First-principles data

At the r²SCAN+rVV10 level, a (1-10)-oriented C8H11NO7 surface in #2 (top layer HO, then O) shows a scalar surface stress ½ Tr f (positive if tensile) of 0.0 N/m.

According to DFT-r2SCAN, a (100)-oriented monoclinic LaTaO4 surface (top layer O, then LaO) has a scalar surface stress ½ Tr f (positive if tensile) of -0.2 N/m.

At the r²SCAN+rVV10 level, the (110) surface of Ba3TiS5 in I4/mcm (ending in half a plane of Ba2S2 over Ba) shows a scalar surface stress ½ Tr f (positive if tensile) of -0.1 N/m.

According to DFT-r2SCAN, a (100)-oriented BiIrO4 surface in #14 (top layer O, then Bi) has a scalar surface stress ½ Tr f (positive if tensile) of 1.4 N/m.

According to DFT-r2SCAN, a (111)-oriented B2 ZrPd surface in #221 (top layer a half layer of Zr, then Pd) has a scalar surface stress ½ Tr f (positive if tensile) of 1.1 N/m.

According to DFT-r2SCAN, a (010)-oriented La2AuP2O surface in #12 (top layer La2AuP2O, then La2AuP2O) has a scalar surface stress ½ Tr f (positive if tensile) of 0.5 N/m.

At the r²SCAN+rVV10 level, the (0001) surface of BaCaAg2Sb2 in P-3m1 (ending in half a plane of Ba over Sb) shows a scalar surface stress ½ Tr f (positive if tensile) of 0.2 N/m.

At the DFT-r2SCAN level, a (10-14)-oriented Tl2Zr3OF12 surface in #166 (top layer a half layer of F, then a half layer of F and F) shows a scalar surface stress ½ Tr f (positive if tensile) of -0.2 N/m.

At the r²SCAN+rVV10 level, the (0001) surface of Na2Se2 in P63/mmc (ending in half a plane of Na over Se) shows a scalar surface stress ½ Tr f (positive if tensile) of -0.5 N/m.

At the r²SCAN+rVV10 level, a (10-11)-oriented Ba3P2S8 surface in #164 (top layer 2 S, then Ba) shows a scalar surface stress ½ Tr f (positive if tensile) of 0.6 N/m.

According to DFT-r2SCAN, a (001)-oriented Pd4Se surface in #114 (top layer a half layer of Se, then 2 Pd) has a scalar surface stress ½ Tr f (positive if tensile) of 1.5 N/m.

At the DFT-r2SCAN level, a (110)-oriented CuWO4 surface in #2 (top layer O, then WO) shows a scalar surface stress ½ Tr f (positive if tensile) of -0.7 N/m.

At the DFT-r2SCAN level, the (0001) surface of RuIr2 in P-3m1 (ending in Ir over Ru) shows a scalar surface stress ½ Tr f (positive if tensile) of 4.3 N/m.

At the r²SCAN+rVV10 level, the (100) surface of K2SnBi in Pbcm (ending in K over Bi) shows a scalar surface stress ½ Tr f (positive if tensile) of 0.5 N/m.

At the DFT-r2SCAN level, a (010)-oriented NbRhPt4 surface in #65 (top layer 2 Pt, then NbRh) shows a scalar surface stress ½ Tr f (positive if tensile) of 1.1 N/m.

At the DFT-r2SCAN level, a (10-12)-oriented SrZn2As2 surface in #164 (top layer a half layer of Sr, then Zn) shows a scalar surface stress ½ Tr f (positive if tensile) of 0.2 N/m.